Simulation summary

formula, symmetry, functional, result
LaN2, P-1, hybrid DFT (HSE06), net magnetic moment 0.0 μB/atom
MgInF₅, #15, DFT (r2SCAN), calculated least direct gap 5.60 eV